Calculated properties

trigonal Mn4FeGe3 in P-31m / DFT (r2SCAN) (remark: metallic, and in good metals electrons carry most of the heat) / bulk over shear modulus 1.81 / longitudinal sound speed 5.05 km/s / transverse sound speed 2.85 km/s / mean sound speed 3.17 km/s / Debye temperature 392 K / minimum lattice thermal conductivity 1.0 W/(m K)
orthorhombic Sr5TaN5 in Pbcm / DFT (r2SCAN) / bulk over shear modulus 2.11 / longitudinal sound speed 4.89 km/s / transverse sound speed 2.64 km/s / mean sound speed 2.94 km/s / Debye temperature 328 K / minimum lattice thermal conductivity 0.79 W/(m K)
Mg4MnTe5 in I-4 / r2SCAN+rVV10 / bulk over shear modulus 3.07 / longitudinal sound speed 3.77 km/s / transverse sound speed 1.80 km/s / mean sound speed 2.02 km/s / Debye temperature 188 K / minimum lattice thermal conductivity 0.40 W/(m K)
tetragonal Th2Ag in I4/mcm / DFT (r2SCAN) (remark: metallic, and in good metals electrons carry most of the heat) / bulk over shear modulus 2.95 / longitudinal sound speed 3.09 km/s / transverse sound speed 1.50 km/s / mean sound speed 1.68 km/s / Debye temperature 165 K / minimum lattice thermal conductivity 0.37 W/(m K)